DFT results

| formula | space group | functional | density of states N(E) averaged over approximately EF ± 0.2 eV [states/eV per atom] |
|---|---|---|---|
| LaO₆Ti₂Y | P4/mmm | r2SCAN+rVV10 | 0.418 |